DFT results

Formula	System	Functional	Remark	Energy relative to 0.917 rutile TiO2 + 0.042 corundum Al2O3 [meV per formula unit]
TiO2:Al (rutile, 2 Al_Ti + 1 V_O in 24 f.u.)	lowest arrangement found, stress-free	HSE06 on r2SCAN+rVV10 geometries	not checked against measurements	68.7